First-principles data

Compound, Symmetry, Case, Theory, Remark, Result
Sn₃GeSe₄, Pm, -, SOGGA, doubtful: it includes the strain energy of another functional's geometry, energy of formation -0.37 eV/atom
Cs₄Cu₃Ag, Pmm2, under biaxial strain of -1% in the (001) plane, r²SCAN+D3(BJ)-ATM, -, "energy relative to the unstrained cell 0.543 meV/atom; mean in-plane stress, positive in tension -0.224 GPa"
CoRh₂Pd, I4̄m2, -, r²SCAN, without LO-TO splitting, top optical phonon 220 cm-1
VGeBi, I4mm, -, PET-OMAD-S (machine-learned potential), without LO-TO splitting, top optical phonon 231 cm-1